Computed values

Y4ON [No. 22] by LDA (remark: doubtful: it includes the strain energy of another functional's geometry) → mixing energy relative to Y2O and Y2N in the I41/amd structure -11.16 meV atom⁻¹